At the r2SCAN meta-GGA level, the (112) surface of RhVO4 (Cmcm) (ending in half a plane of O over half a plane of O and O) shows an outward relaxation of surface O atoms relative to the slab center of 0.03 angstrom.
At the r2SCAN meta-GGA level, B2CeCo3 (10-10) (P6/mmm) (B termination above 2 Co and, on the other side, CeCo termination above B) shows an average surface energy of 2.52 J/m² and an isotropic part of the mean tensile surface stress of 1.2 N/m.
At the r2SCAN meta-GGA level, Ba5LaO6 (10-1) (C2/m) (O termination above Ba5LaO4) shows an outward relaxation of surface O atoms relative to the slab center of -0.36 angstrom.
At the r²SCAN with HSE06 band edges level, a Sr_Ag center in AgGaHg2S4 (I-42m) (in the growth that favours it most) shows a defect formation energy at mid-gap of 0.55 eV.
At the r2SCAN meta-GGA level, the F_O–Ge_Ga center in monoclinic gallium(III) oxide shows an E_bind ((F_O-Ge_Ga)^{+2} from F_O^{+1} + Ge_Ga^{+1}, positive = bound) of -0.87 eV.
According to r²SCAN+rVV10, SnGeS3 (P21/c) has an E_exf per unit area of 19.5 meV/Å^2, an exfoliation energy E_exf of 68 meV atom⁻¹, an IE (monolayer) of 5.89 eV and a monolayer electron affinity of 3.64 eV.
At the r²SCAN+rVV10 level, the (110) surface of In7AlSb8 (F-43m) (ending in In4Sb4 over In3AlSb4, from the bulk band edges) shows an electron affinity of 4.4 eV.
According to DD-RSH-CAM, a Ge_Mg center in Ge3Mg2O8 (C2/m) (remark: further charges may be stable) has an ε(+2/0) − E_v of 4.92 eV and an E_c − ε(+2/0) of 2.29 eV.
According to r²SCAN+rVV10 with HSE06 band edges, a Sr_Sn center in S4SnSr2 (Ama2) has an ε(+3/+2) − E_v of 0.47 eV, an E_c − ε(+3/+2) of 3.14 eV, an ε(+2/0) − E_v of 1.18 eV, an E_c − ε(+2/0) of 2.43 eV, an ε(0/-2) − E_v of 1.56 eV and an E_c − ε(0/-2) of 2.04 eV.
According to r2SCAN meta-GGA, trirutile zinc tantalate has a formation energy of -2.8 eV atom⁻¹.
At the r²SCAN+rVV10 level, the (210) surface of BiF5 (I4/m) (ending in 2 F (out of BiF5) over BiF3 (out of BiF5) and BiF5) shows a specific surface energy of 0.2 J/m².
At the r²SCAN+rVV10 level, SiSe2 (silicon diselenide) (P2_1/c) shows an E above hull of 0.0 meV atom⁻¹, a cohesive energy per atom of 3.91 eV atom⁻¹ and a mass density of 3.80 g cm⁻³. Measurements on SiSe2 (phase not stated) find a cohesive energy of 3.61 eV per atom (heats of formation) and a density of 3.665 g/cm³.
At the PBE0 level, the Be_B–V_B center in h-boron nitride (remark: Be_B–v_B can rearrange into a lower defect) shows an ε(-1/-2) − E_v of 3.50 eV.
According to HSE06 hybrid DFT, interstitial Zn in La2Zn2O5 (Pnma) (remark: further charges may be stable) has an ε(+2/0) − E_v of 2.38 eV and an E_c − ε(+2/0) of 1.02 eV.
At the r²SCAN with HSE06 band edges level, a Li_Zn center in SrZnO2 (strontium zinc oxide) (Pnma) (in the growth that favours it most) (remark: further charges may be stable) shows a defect formation energy of the +1 charge state for E_F at the valence band edge of 1.40 eV, a defect formation energy of the 0 charge state for E_F at the valence band edge of 1.03 eV and a defect formation energy of the -1 charge state for E_F at the valence band edge of 1.79 eV.
At the r²SCAN+rVV10 with HSE06 band edges level, a V_S center in ordered SrSe0.2S0.8 (C2/m) (site 4i at 0.4 0 0.1) (remark: further charges may be stable) shows an ε(+2/+1) − E_v of 1.48 eV, an E_c − ε(+2/+1) of 1.81 eV, an ε(+1/0) − E_v of 2.76 eV and an E_c − ε(+1/0) of 0.53 eV.